According to rev-vdW-DF2, SiH2Cl2 adsorbed on Mo-precovered (17.7 nm⁻²) Si-terminated Mo3Si(110) (1.35 nm² cell) (remark: an adsorbed state may be short-lived; it may split as it lands) has a closest Cl(ads)–Mo(surf) contact of 2.58 Å, a longest intra-adsorbate Cl-Si bond length of 2.15 Å and a silicon–hydrogen bond length in the adsorbate of 1.49 Å.
At the rev-vdW-DF2 level, the SiHCl3 adsorbate on a tetragonal MoSi2(112) slab with Si termination and a pre-existing Mo adlayer of 19.4 atoms nm⁻² (1.24 nm² cell) (remark: an adsorbed state may be short-lived; it may split as it lands) shows a closest Cl(ads)–Mo(surf) contact of 2.54 Å, a longest intra-adsorbate Cl-Si bond length of 2.13 Å and a silicon–hydrogen bond length in the adsorbate of 1.49 Å.